Rh-substituted hexagonal MoSi$_2$(10$\bar{1}$1) (one Mo site, 2.4 Å below the Si-terminated surface) was studied in r²SCAN+rVV10 on rescaled rev-vdW-DF2 geometries (remark: the same calculation in rev-vdW-DF2 missed its lab check on pure metals), where its Rh_Mo defect formation energy with chemical potentials from solid Rh and solid Mo equals -0.28 eV and its energy of the impurity at this site relative to the same kind of site 4.6 Å deep (negative means more stable here) equals -0.67 eV. Within BEEF-vdW on rescaled rev-vdW-DF2 geometries, palladium replacing one silicon atom in the topmost atomic plane of the nickel/silicon-terminated (010) surface of NiSi (b < a < c setting) (remark: the same calculation in rev-vdW-DF2 missed its lab check on pure metals) is found to have a Pd_Si defect formation energy with chemical potentials from solid Pd and solid Si of 0.19 eV and an energy of the impurity at this site relative to the same kind of site 5.0 Å deep (negative means more stable here) of -1.19 eV. Within rev-vdW-DF2, a single Rh-on-Al antisite defect 4.3 Å under the RhAl(110) surface with Al/Rh termination (remark: this method missed its lab check on pure metals) is found to have a Rh_Al defect formation energy with chemical potentials from solid Rh and solid Al of 3.09 eV. Within rev-vdW-DF2, the TiN(100) surface with one N atom 4.3 Å below it replaced by Al (remark: this method missed its lab check on pure metals; run without spin, though it may be magnetic) is found to have an Al-for-N substitution energy vs. solid Al (Al source) and NH$_3$(g) less 3/2 H$_2$ (N sink) of 8.08 eV. Within BEEF-vdW on rescaled rev-vdW-DF2 geometries, ferromagnetic Ni(100) with one Ni atom at a depth of 3.4 Å replaced by Si (remark: the same calculation in rev-vdW-DF2 missed its lab check on pure metals) is found to have a substitution energy of Si for Ni relative to solid Si and ferromagnetic bulk Ni of -1.49 eV and an energy of the impurity at this site relative to the same kind of site 5.2 Å deep (negative means more stable here) of 0.03 eV. Pt substituting for one Si atom in the top layer of Si/Ti-terminated Ti$_5$Si$_3$(0001) was studied in BEEF-vdW on rescaled rev-vdW-DF2 geometries (remark: the same calculation in rev-vdW-DF2 missed its lab check on pure metals), where its Pt_Si defect formation energy with chemical potentials from solid Pt and solid Si equals 0.17 eV and its energy of the impurity at this site relative to the same kind of site 5.1 Å deep (negative means more stable here) equals -0.47 eV.